Simulation summary

At the LDA on r²SCAN geometries level, the (110) APB in GaSb (F-43m) (remark: not checked against measurements) shows a fault energy per unit area of 177 mJ/m². At the HSE06 on r²SCAN geometries level, the (111) coherent twin boundary in C (Fd-3m) (n = 2×10²⁰ cm⁻³) (remark: not checked against measurements; the cell has little or no gap) shows a fault energy per unit area of 140 mJ/m². At the LDA on r²SCAN geometries level, the superlattice intrinsic stacking fault on (111) in Al3Sc (Pm-3m) (with a shift of 1/3[-1-12], under 3% compressive strain along the plane's normal, counting the work against that constant stress) (remark: the same calculation in r2SCAN missed its lab check) shows a fault energy per unit area of 214 mJ/m². According to HSE06 on r²SCAN geometries, the (111) nanotwin three interplanar spacings thick in ZnTe (F-43m) (two-interface total) (remark: not checked against measurements) has a fault energy per unit area of 17.2 mJ/m². At the DFT-r2SCAN level, the I2 stacking fault on (0001) in a random hcp Ru0.917W0.083 alloy (without segregation) (remark: this method missed its lab check) shows a fault energy of 614 mJ/m². At the LDA on r²SCAN geometries level, the (111) coherent twin boundary in Rh (Fm-3m) (3% out-of-plane tensile strain, with work against the resulting constant stress counted in the energy) (remark: not checked against measurements) shows a fault energy per unit area of 105 mJ/m². At the RPBE on r²SCAN geometries level, the (110) APB in CoAl (Pm-3m) (displacement vector 1/2[1-11], after lateral displacement from the ideal structure) (remark: the same calculation in r2SCAN missed its lab check) shows a fault energy per unit area of 957 mJ/m². According to PBEsol on r²SCAN geometries, the (110) APB with an in-plane rigid-body translation in CdS (F-43m) (after shear displacement parallel to the boundary plane, starting from the ideal structure) (remark: not checked against measurements) has a fault energy per unit area of 348 mJ/m². According to DFT-r2SCAN, the intrinsic stacking fault on (111) in a random zinc-blende CdTe0.833Se0.167 alloy (without segregation) (remark: this method missed its lab check) has a fault energy of 7.6 mJ/m². According to DFT-r2SCAN, the (0001) intrinsic I2 fault in a disordered hcp Ru0.667Rh0.333 solid solution (no solute enrichment or depletion) (remark: this method missed its lab check) has a fault energy of 371 mJ/m². According to LDA on r²SCAN geometries, the (110) APB in AlSb (F-43m) (after in-plane rigid-body translation from the ideal structure, 3% tensile strain normal to the plane, including work against the constant stress) (remark: not checked against measurements) has a fault energy per unit area of 394 mJ/m². According to LDA on r²SCAN geometries, the intrinsic I2 fault on the (0001) plane in Ti (P63/mmc) (in-plane biaxial strain of −2% (negative = compressive)) (remark: not checked against measurements) has a fault energy per unit area of 318 mJ/m². According to HSE06 on r²SCAN geometries, the I1 stacking fault on (0001) in GaN (P63mc) (under 2% tensile biaxial strain in the plane) (remark: not checked against measurements) has a fault energy per unit area of 41.8 mJ/m². According to HSE06 on r²SCAN geometries, the ISF lying in the (111) plane of InAs (F-43m) (at a hole carrier density nh of 2×10^20 cm^-3) (remark: not checked against measurements; the cell has little or no gap) has a fault energy per unit area of 26.2 mJ/m². At the HSE06 on r²SCAN geometries level, the ISF lying in the (111) plane of Si (Fd-3m) (n = 10×10²⁰ cm⁻³) (remark: not checked against measurements) shows a fault energy per unit area of 62.1 mJ/m². According to PBEsol on r²SCAN geometries, the intrinsic stacking fault on (111) in a random zinc-blende Zn0.667Mg0.333Se alloy (without segregation) (remark: the same calculation in r2SCAN missed its lab check) has a fault energy of 2.0 mJ/m². According to RPBE on r²SCAN geometries, the (111) superlattice intrinsic stacking fault in Ir3Ta (Pm-3m) (one half-crystal displaced by 1/3[-1-12] relative to the other) (remark: the same calculation in r2SCAN missed its lab check) has a fault energy per unit area of 14.9 mJ/m². At the HSE06 on r²SCAN geometries level, the two-layer Shockley-type stacking fault with the Zhdanov sequence (6,2) on (0001) in SiC (P63mc) (4H polytype, Zhdanov symbol read in the direction of the Si-terminated face) (remark: not checked against measurements) shows a fault energy per unit area of 10.0 mJ/m². At the DFT-r2SCAN level, the intrinsic stacking fault on (111) in Au (Fm-3m) shows a fault energy per unit area of 30.8 mJ/m² and an unrelaxed fault energy of 35.5 mJ/m². According to PBEsol on r²SCAN geometries, the (110) stacking fault in WSi2 (I4/mmm) (R = 1/4[1-11], strain along the fault normal ε = −3%, incl. work against the constant normal stress) (remark: the same calculation in r2SCAN missed its lab check) has a fault energy per unit area of 361 mJ/m². According to LDA on r²SCAN geometries, the ISF lying in the (111) plane of BAs (F-43m) (3% out-of-plane tensile strain, with work against the resulting constant stress counted in the energy) (remark: not checked against measurements) has a fault energy per unit area of -4.9 mJ/m². According to LDA on r²SCAN geometries, the intrinsic stacking fault on (111) in GaAs (F-43m) (under 3% tensile strain along the plane's normal, counting the work against that constant stress) (remark: not checked against measurements) has a fault energy per unit area of 40.7 mJ/m². At the DFT-r2SCAN level, the (111) coherent twin boundary in CdTe (F-43m) (rotational twin) (remark: not checked against measurements) shows a fault energy per unit area of 4.6 mJ/m² and an unrelaxed fault energy of 4.7 mJ/m². According to HSE06 on r²SCAN geometries, the coherent twin boundary on (111) in InP (F-43m) (a rotation twin, with 2×10²⁰ free electrons per cm³) (remark: not checked against measurements; the cell has little or no gap) has a fault energy per unit area of 9.2 mJ/m².